Simulation summary

monoclinic Bi₄(Te₂O₁₀)(IO₃)₂Cl₂ [Cc, No. 9] | r²SCAN shifted to the HSE06 gap | direct absorption onset at α = 1 μm⁻¹ 4.41 eV | calculated E_onset − Eg 0.07 eV | direct absorption onset at α = 10 μm⁻¹ 4.53 eV | direct contribution to the absorption coefficient at 589 nm 0.00 per μm | photovoltaic efficiency limit of a 0.5 μm film from direct optical transitions 0.0 %